Simulation summary

Q: What does RPBE//rev-vdW-DF2 give for the surface reaction H$_2$* + Cl* → HCl* + H* on the Ir(111) surface (remark: not checked against measurements)?
A: The Δ$_r$E for separately adsorbed species is 0.18 eV.

Q: What does rev-vdW-DF2 give for the dissociation of adsorbed CF$_3$ into adsorbed CF$_2$ and F on Ru(0001) (remark: not checked against measurements)?
A: The Δ$_r$E for separately adsorbed species is -0.55 eV.

Task: estimate the r²SCAN on r²SCAN+rVV10 geometries result for the reaction Si-H + HF → Si-F + H2 of one molecule with one Si-H bond in hydrogenated amorphous SiCN with 39 atomic percent hydrogen (simulated as Si$_{36}$N$_{22}$C$_{28}$H$_{54}$) (averaged over 3 representative bonds) (remark: the same calculation in r2SCAN+rVV10 missed its lab check on reaction energies; the glass is a bond-switching model).
Answer: final-state energy relative to the free reactant molecule and pristine glass (by-product in the gas phase, negative if exoergic) -1.49 eV

Task: estimate the rev-vdW-DF2 result for the reaction Rh(MeCp)* + O* → Rh(cyclo[C(CH2)CHCHCHCH])* + OH* on Rh(111) (remark: this method puts whole depositions too far uphill).
Answer: Δ$_r$E for separately adsorbed species 0.04 eV

Task: estimate the r²SCAN+rVV10//rev-vdW-DF2 result for the reaction P2* → 2 P* on Ni-terminated δ-Ni2Si(100) (axes b < a < c) (remark: not checked against measurements; the surface itself rearranges).
Answer: Δ$_r$E for separately adsorbed species -0.53 eV

Task: estimate the optB88-vdW//rev-vdW-DF2 result for the reaction CH2CNCH2* → CH2NCCH* + H* on Ni/Si-terminated NiSi(111) (remark: not checked against measurements; the surface itself rearranges).
Answer: Δ$_r$E for separately adsorbed species -0.09 eV

Task: estimate the rev-vdW-DF2 result for CH$_3$CH* dissociation into CH$_3$* and CH* on the Al/Ir-terminated IrAl(110) surface (remark: not checked against measurements).
Answer: Δ$_r$E for separately adsorbed species 0.35 eV

Task: estimate the rev-vdW-DF2//r²SCAN+rVV10 result for the reaction [C4H11O2Si]* + Mo(CO)6 → [C4H11O2Si]Mo(CO)5* + CO at a full inhibitor layer of butyltrihydroxysilane (bound by Si(nBu)(OH)3 + H* → SiC4H11O2* + H2O; 2.8 per nm²) on amorphous SiO$_2$ with 4.1 OH/nm² (1.45 nm² supercell) (remark: not checked against measurements; one patch of a glass that a learned potential made; the slab has a lower form).
Answer: ΔE, separated reactants → adsorbed products 0.49 eV

Q: What does rev-vdW-DF2 give for the bond-breaking step that turns adsorbed C$_2$H$_5$ into adsorbed C$_2$H$_4$ plus hydrogen adatom on Al/Ni-terminated NiAl(110) (remark: not checked against measurements)?
A: The Δ$_r$E for separately adsorbed species is 0.06 eV.

Q: What does r²SCAN+rVV10//rev-vdW-DF2 give for Al(C$_2$H$_5$)$_3$(ads) + TiCl$_4$(ads) → Al(C$_2$H$_5$)$_3$Cl(ads) + TiCl$_3$(ads) on Al-terminated γ-TiAl(110) (remark: this method puts whole depositions too far uphill; the energy of spin polarization is rev-vdW-DF2's; the slab's lower magnetic state isn't used)?
A: The Δ$_r$E for separately adsorbed species is 0.69 eV.

Q: What does rev-vdW-DF2 give for SiClF$_3$* → SiF$_3$* + Cl* on the Si-terminated TaSi$_2$(10$\bar{1}$2) surface (remark: not checked against measurements)?
A: The Δ$_r$E for separately adsorbed species is -0.88 eV.

Task: estimate the optB88-vdW//rev-vdW-DF2 result for the reaction acac* → CH3C(O)CHC(CH2)O* + H* on Si-terminated NiSi2(111) (acac: acetylacetonate) (remark: not checked against measurements).
Answer: Δ$_r$E for separately adsorbed species -0.05 eV

Task: estimate the RPBE//rev-vdW-DF2 result for the bond-breaking step that turns adsorbed RhI$_3$ into adsorbed RhI$_2$ plus iodine adatom on Al/Rh-terminated RhAl(110) (remark: this method puts whole depositions too far uphill).
Answer: Δ$_r$E for separately adsorbed species -0.34 eV

Q: What does r²SCAN+rVV10//rev-vdW-DF2 give for Ti(NH)Cl* dissociation into TiCl* and NH* on the N/Ti-terminated TiN(100) surface (remark: this method puts whole depositions too far uphill)?
A: The Δ$_r$E for separately adsorbed species is 2.36 eV.

Q: What does optB88-vdW//rev-vdW-DF2 give for Si$_2$H$_6$* → SiH$_3$SiH$_2$* + H* on Si-terminated C54-TiSi$_2$(111) (8.8 preadsorbed Si/nm²) (surface cell area 1.36 nm²) (remark: not checked against measurements)?
A: The Δ$_r$E for separately adsorbed species is -0.55 eV.

Q: What does rev-vdW-DF2 give for the dissociation of adsorbed PO into adsorbed O and P on Mo(321) (remark: not checked against measurements)?
A: The Δ$_r$E for separately adsorbed species is -1.46 eV.